With r2SCAN+rVV10, we obtain for the reaction [C3H4F3S]* + MoO2Cl2 → Cl* + [C3H4F3S]MoO2Cl at a full inhibitor layer of CF3C2H4SH (bound by CF3C2H4SH + NH2* → C3H4SF3* + NH3; 3.4 per nm²) on amorphous Si3N4 film surface with NH2 and NH site densities of 4.3 and 4.3 nm⁻², respectively (1.16 nm² cell) (remark: not checked against measurements; its edge-sharing tetrahedra may be unusually reactive; one patch of a glass that a learned potential made; the slab has a lower form) an energy of the adsorbed products relative to the separated reactants of -0.71 eV and a reaction energy between isolated reactants and isolated products of 0.28 eV.

With r2SCAN, we obtain for Na incorporated on the Al sublattice in aluminium nitride (in its lowest form at each charge) (remark: not checked against measurements) an algebraically smallest eigenvalue of P_ij, the elastic dipole tensor, in the -1 charge state with E_F at the valence-band edge (positive if the crystal expands) of 5.5 eV, an intermediate principal value of the elastic dipole tensor (positive = expansive) for charge state -1, Fermi level at the VBM of 15.3 eV and a largest principal value of the elastic dipole tensor in charge state -1 with the Fermi level at the VBM (positive for lattice expansion) of 17.9 eV.